First-principles data

Au2GeBi2 (space group P-1), (010) surface, 18.0 Å film; vdW-DF3-opt1; vacuum work function 4.32 eV